Simulation summary

r²SCAN+rVV10 run on monoclinic Ge₂SbTe₄ (space group C2/m), point defect Cᵢ finished: binding energy of one added C atom = -2.51 eV, volume that one added C atom takes up = 7.3 Å³, change of the cell's net moment with one C atom added = 0.00 μB
r2SCAN meta-GGA run on tetragonal ZnBeGe₂N₄ (space group I-4), point defect Cᵢ (remark: with the framework broken) finished: binding energy of one added C atom = -5.06 eV